We ran r2SCAN meta-GGA on monoclinic Hg$_2$MgS$_3$ (Cc, no. 9) (-2.4% uniaxial strain along [010]) and found that its energy relative to the unstrained cell is 2.230 meV/atom and its uniaxial stress, positive in tension is -1.165 GPa.